DFT results

- orthorhombic Na2CrMnAs2 [Pccm, orthorhombic]: r²SCAN volumetric mass density 4.18 g/cc, energy relative to competing phases 18 meV/atom, cohesive energy per atom 2.98 eV per atom, total DOS at the Fermi energy 0.47 per eV per atom
- LiFe2F6 [P1]: r2SCAN+U volumetric mass density 3.64 g/cc, energy relative to competing phases 26 meV/atom
- Mn2CoGe2 [Pmma]: r²SCAN maximum local magnetic moment 3.57 μB, magnetization 1.25 T, Fermi-level spin polarization magnitude 13 %, energy advantage of parallel spin alignment over the best alternative arrangement 40.3 meV per magnetic atom
- tetragonal Rb2BaOs2O7 [I4/mmm, tetragonal]: r²SCAN volume per atom 14.6 Å^3/atom
- Rb2NaInH6 [Fm-3m]: GGA-PBEsol volume per atom 15.4 Å^3/atom
- monoclinic Re4Os5Pd [Cm, monoclinic], spin-restricted: r²SCAN shear elastic modulus 224 GPa, elastic modulus (E) 563 GPa
- TiMo2Sn [P42/mmc]: r²SCAN volume per atom 16.7 Å^3/atom
- tetragonal beryllium molybdate [I-4, tetragonal]: r2SCAN+U volume per atom 19.0 Å^3/atom
- Co3SnGeS2 [R-3m]: r²SCAN net spin moment 0.14 μ_B/atom
- rhombohedral Y13Rh4Sb9Te4 [R3, rhombohedral]: r²SCAN formation energy per atom -1.33 eV per atom
- orthorhombic lithium imide [Pnma, orthorhombic]: GGA-PBE shear elastic modulus 30.4 GPa, elastic modulus (E) 72 GPa
- tetragonal Pb3O2S [I4/mmm, tetragonal]: r²SCAN calculated energy gap 0.05 eV
- rhombohedral K3BiBr6 [R3, rhombohedral]: r²SCAN high-frequency dielectric constant ε∞ (r2SCAN) 3.02
- KAuI3 [P21/c]: r2SCAN+rVV10 calculated energy gap 0.56 eV
- chalcopyrite copper aluminum disulfide: GGA-PBE calculated energy gap 1.64 eV; vs experiment: band gap = 3.49 eV (chalcopyrite, 300 K, direct, electroreflectance)
- trigonal PbHgF3 [P-3m1, trigonal]: HSE net spin moment 0.00 μ_B/atom
- monoclinic Os2SbAsTe2 [P21, monoclinic]: HSE calculated Eg^dir 1.92 eV
- rhombohedral AgGa3SiSe2 [R3m, rhombohedral]: GGA-PBE volumetric mass density 5.13 g/cc, cohesive energy per atom 3.04 eV per atom, total DOS at the Fermi energy 0.13 per eV per atom
- rhombohedral FeRhF6 [R-3, rhombohedral]: r2SCAN+U fit to orders, mean field mean-field Curie temperature from energy mapping 29 K
- Na10Ba2O7 [Cm]: r²SCAN volumetric mass density 3.27 g/cc, energy relative to competing phases 48 meV/atom, cohesive energy per atom 3.43 eV per atom
- tetragonal Li3Sr4H12 [I4/mmm, tetragonal]: r²SCAN volume per atom 11.1 Å^3/atom
- tetragonal BaLaNiRuO6 [I-4, tetragonal]: r²SCAN calculated energy gap 1.21 eV
- rhombohedral Tl4MoO5 [R3, rhombohedral]: r²SCAN calculated energy gap 2.86 eV
- rhombohedral PbS2O6 [R-3, rhombohedral]: HSE calculated Eg^dir 5.58 eV